[PBEsol] Sc2Rh4Cu2B (space group I4/mmm): electronic density of states near the Fermi level (within about 0.4 eV) = 0.376 states/eV per atom
[WC] In2NAs (space group Pmc21), neutral missing indium atom (VIn) (site 2 of 2), 32-atom cell: electronic density of states near the Fermi level (within about 0.4 eV) = 0.237 states/eV per atom
[r2SCAN] Nb2Ni2GeSi (space group P4mm), titanium incorporated on the niobium sublattice (TiNb) (next to 4 Ge, 4 Nb, 4 Ni and 1 Si), 1 in 8: electronic density of states near the Fermi level (within about 0.4 eV) = 0.695 states/eV per atom
[rev-vdW-DF2] NbMo3Se8 (space group P-6m2), phosphorus incorporated on the selenium sublattice (PSe) (site 2 of 4), 1 in 24: electronic density of states near the Fermi level (within about 0.4 eV) = 0.349 states/eV per atom
[PBEsol] MoPt6Pd (space group P4/mmm), copper incorporated on the platinum sublattice (CuPt) (next to 4 Pd and 8 Pt), 1 in 24: electronic density of states near the Fermi level (within about 0.4 eV) = 0.983 states/eV per atom
[HSE06] C49 ZrSi2: electronic density of states near the Fermi level (within about 0.4 eV) = 0.221 states/eV per atom
[PBEsol] Ti2CuAl3 (space group P63/mmc): electronic density of states near the Fermi level (within about 0.4 eV) = 0.809 states/eV per atom, DOS spin polarization near EF = -7.03 %, Voigt–Reuss–Hill shear modulus = 94.14 GPa, Hill Young's modulus EH = 226.0 GPa, elastic stiffness c11 = 254.4 GPa, elastic stiffness c12 = 53.13 GPa
[HSE06] Ir4Cu (space group I4/m): electronic density of states near the Fermi level (within about 0.4 eV) = 0.636 states/eV per atom, Voigt–Reuss–Hill shear modulus = 185.2 GPa, Hill Young's modulus EH = 469.7 GPa, elastic stiffness c11 = 542.9 GPa, elastic stiffness c12 = 233.7 GPa, elastic stiffness c13 = 239.7 GPa